Computed values

We ran r2SCAN on NaZn(SO4)F [C2/c] and found that its net magnetic moment is 0.0 μB per atom.
We ran r2SCAN on orthorhombic YAl₃Ge₃ [Cmc2₁, No. 36] and found that its net magnetic moment is 0.0 μB per atom.
When CaLaMnNbO6 [P21] is calculated with r2SCAN+U, the net magnetic moment is 0.0 μB per atom.
When triclinic Cu₃In₃O₈ [P-1, No. 2] is calculated with r2SCAN+rVV10, the net magnetic moment is 0.0 μB per atom.
We ran revTPSS on tetragonal MoPd₇ [I4/mmm, No. 139] and found that its net magnetic moment is 0.0 μB per atom.
When orthorhombic Mn₂SnS₄ [Pnma, No. 62] is calculated with r2SCAN, the net magnetic moment is 0.0 μB per atom.
When orthorhombic NbRhSb [Pnma, No. 62] is calculated with r2SCAN, the net magnetic moment is 0.0 μB per atom.
When trigonal V₃WAl₂C₂ [P3m1, No. 156] is calculated with r2SCAN, the net magnetic moment is 0.0 μB per atom.
We ran r2SCAN on tetragonal Ag₃SbO₄ [P4₁, No. 76] and found that its net magnetic moment is 0.0 μB per atom.
When Mg2InN [P63/mmc] is calculated with HSE06, the net magnetic moment is 0.0 μB per atom.
When tetragonal Mn₃Ni₇Ge₂ [I4/mmm, No. 139] is calculated with r2SCAN, the net magnetic moment is 1.3 μB per atom.
We ran HSEsol on double perovskite strontium aluminum tantalate and found that its net magnetic moment is 0.0 μB per atom.
We ran r2SCAN on orthorhombic CaPb₆Sn₂ [Immm, No. 71] and found that its net magnetic moment is 0.0 μB per atom.
When BaCr2O4 [Pmmn] is calculated with r2SCAN, the net magnetic moment is 0.0 μB per atom.
When cubic Pm₂AgHg [Fm-3m, No. 225] is calculated with r2SCAN+rVV10 (remark: 4f moments left out), the net magnetic moment is 0.0 μB per atom.
We ran r2SCAN+D4 on rhombohedral Ac₄Ir₂I [R-3m, No. 166] and found that its net magnetic moment is 0.0 μB per atom.
When Ti6Ga2H [Fm-3m] is calculated with r2SCAN, the net magnetic moment is 0.0 μB per atom.
When hexagonal ThMn₂Co₃ [P6/mmm, No. 191] is calculated with OFR2, the net magnetic moment is 1.3 μB per atom.
We ran r2SCAN+rVV10 on monoclinic Bi₃AsTe₂ [C2/c, No. 15] and found that its net magnetic moment is 0.0 μB per atom.
When rhombohedral Sr₆CaSn(BO₃)₆ [R-3, No. 148] is calculated with HSE06, the net magnetic moment is 0.0 μB per atom.
We ran r2SCAN on RaTiO3 [Amm2] and found that its net magnetic moment is 0.0 μB per atom.
We ran r2SCAN on monoclinic Al₂Ge₂O₇ [C2/c, No. 15] and found that its net magnetic moment is 0.0 μB per atom.
When ilmenite-type magnesium metagermanate [R-3, No. 148] is calculated with r2SCAN, the net magnetic moment is 0.0 μB per atom.
When Hf2Ag2Au [Cmcm] is calculated with r2SCAN (remark: the magnetic order is undecided), the net magnetic moment is 0.3 μB per atom.
When tetragonal SrNi₂Si₂N [I4/mmm, No. 139] is calculated with r2SCAN, the net magnetic moment is 0.0 μB per atom.
We ran r2SCAN+rVV10 on monoclinic sodium silicide (NaSi) [C2/c, No. 15] and found that its net magnetic moment is 0.0 μB per atom.
When monoclinic Ag₂ZnIn₂S₅ [Cm, No. 8] is calculated with r2SCAN+rVV10, the net magnetic moment is 0.0 μB per atom.
When tetragonal U₂RuGa₈ [P4/mmm, No. 123] is calculated with r2SCAN, the net magnetic moment is 0.0 μB per atom.
We ran r2SCAN on Co2GeAs [P21/c] and found that its net magnetic moment is 0.0 μB per atom.
We ran r2SCAN on Ba2PdGe3 [Fmmm] and found that its net magnetic moment is 0.0 μB per atom.
When orthorhombic ZrCuGe [Pnma, No. 62] is calculated with r2SCAN, the net magnetic moment is 0.0 μB per atom.
When orthorhombic aluminum tetraoxycarbide (Al₄CO₄) [Cmc2₁, No. 36] is calculated with r2SCAN+rVV10, the net magnetic moment is 0.0 μB per atom.